Simulation summary

- Au (001)/Na₂O (110) stack: r2SCAN+rVV10 with HSE06 band edges electron barrier 1.70 eV
- interface of InGaSb (In content 25%) with InAlSb (In content 37.5%), pseudomorphic on In₀.₁₂₅Al₀.₈₇₅Sb(001): HSE06 with spin–orbit coupling electron barrier from the first layer into the second 0.711 eV, hole barrier from the first layer into the second 0.234 eV, calculated first layer's gap 0.323 eV, calculated second layer's gap 1.27 eV